DFT results

Compound, Symmetry, Case, Method, Remark, Result
m-hafnia, -, "W_Hf-Si_Hf complex, charge 0, spin 1, about C1 symmetry, nucleus: O with 1 W at 2.03 Å and 2 Hf at 2.03 to 2.12 Å, 2.03 Å from the atom with the most spin", r2SCAN on HSE06 geometries, -, ¹⁷O nuclear quadrupole coupling e²Qq/h -2.82 MHz; spin-up minus spin-down electron count in the atom's Voronoi cell 0.079 electrons
monoclinic ZrO2, P21/c, "C on O's site next to Mg on Zr's site, charge 0, spin 1, on the O site with 3 Zr at a mean 2.09 Å, about C1 symmetry, nucleus: O with 3 Zr at 2.03 to 2.13 Å, 2.76 Å from the atom with the most spin", hybrid DFT (HSE06), "the sign means little, as η is near 1", ¹⁷O nuclear quadrupole coupling e²Qq/h -0.70 MHz; quadrupole asymmetry parameter 0.92
α-Al2O3, R-3c, "C on Al's site next to Mg on Al's site, charge +3, spin 3/2, about C1 symmetry, nucleus: O with 3 Al at 1.87 to 2.01 Å, 2.75 Å from the atom with the most spin", r2SCAN on HSE06 geometries, the ground state is unsure, ¹⁷O nuclear quadrupole coupling e²Qq/h -9.39 MHz; spin-up minus spin-down electron count in the atom's Voronoi cell 0.649 electrons
HfZrO4, Pc, "C on O's site next to La on Zr's site, polar orthorhombic phase, Hf and Zr in alternate (001) planes, charge 0, spin 1/2, on the O site with 1 Hf and 2 Zr at a mean 2.11 Å, about C1 symmetry, nucleus: O with 2 Hf at 2.05 to 2.15 Å and 1 Zr at 2.14 Å, 2.86 Å from the atom with the most spin", r2SCAN on HSE06 geometries, -, ¹⁷O nuclear quadrupole coupling e²Qq/h 2.00 MHz; spin-up minus spin-down electron count in the atom's Voronoi cell 0.022 electrons